First-principles data

Task: estimate the PBE result for ordered Ga$_{0.5}$Al$_{0.5}$As$_{0.5}$Sb$_{0.5}$ [R3m, #160] (+1.5% strain along the [0001] axis, no transverse cell relaxation).
Answer: strain energy 1.988 meV/atom and uniaxial stress σ (positive in tension) 1.639 GPa

Q: What does PBE+U give for Eu$_6$Al$_{22}$Sn [Fm$\bar{3}$m, #225]?
A: The net magnetic moment μ is 1.51 μB/atom.

Task: estimate the MACE-MPA-0+D3(BJ) (machine-learned potential) result for W4S7Se [Pm] (-2.4% biaxial strain in the (001) plane).
Answer: mean atomic volume 17.5 Å³/atom

Q: What does optB88-vdW give for a two-dimensional crystal of Sc$_2$SeTe$_2$ (uniaxially strained in-plane by +2%, normal to a shortest lattice vector) (remark: doubtful)?
A: The conduction-band effective mass is 0.57 m_0.

Task: estimate the PBEsol result for RuCoIrPtSi$_8$ [Pmm2, #25] (biaxial ε$_∥$ = -1.2%, (001) plane).
Answer: DOS near E$_F$ (about ±0.4 eV) 0.350 states/eV per atom

Q: What does MACE-MPA-0 (machine-learned potential) give for Ti3VO8 [Cm] (-1% biaxial strain in the (001) plane)?
A: The mean atomic volume is 11.7 Å³/atom.

Task: estimate the PBE result for antifluorite potassium hexachloroplatinate [Fm-3m].
Answer: calculated band gap 1.71 eV

Q: What does PBEsol give for Cd$_3$Al$_2$Pb$_3$C$_2$ [P$\bar{6}$m2, #187] (P = 3 GPa)?
A: The DOS near E$_F$ (about ±0.2 eV) is 0.407 states/eV per atom.

Q: What does PBE give for a two-dimensional crystal of PbSnO$_2$ (uniaxially strained in-plane by +1%, normal to a shortest lattice vector)?
A: The in-plane transverse strain is -0.799 %.

Task: estimate the PBE result for inverse spinel Mg$_2$TiO$_4$ [Imma, #74].
Answer: mean atomic volume 11.0 Å³/atom

Task: estimate the PET-OMat-S (machine-learned potential) result for GeSi$_2$O$_6$ [C222, #21] (+1.6% strain along the [001] axis, no transverse cell relaxation).
Answer: strain energy 1.982 meV/atom and uniaxial stress σ (positive in tension) 2.643 GPa

Q: What does PBEsol give for ordered In$_{0.5}$Al$_{1.5}$O$_3$ [Cm, #8]?
A: The mean atomic volume is 10.6 Å³/atom.

Task: estimate the PBE result for Co$_{16}$GeP$_5$ [P$\bar{1}$, #2].
Answer: heat of formation -0.34 eV atom⁻¹

Task: estimate the PBE+D2 result for ZnSiN2 [P3m1].
Answer: heat of formation -0.57 eV atom⁻¹

Q: What does PBEsol give for Pb$_2$FeTaO$_6$ [P4/mmm, #123] (remark: not the ground state)?
A: The heat of formation is -1.84 eV atom⁻¹.

Q: What does PBE give for a two-dimensional crystal of MoReSe$_4$?
A: The DOS near E$_F$ (about ±0.2 eV) is 0.470 states/eV per atom.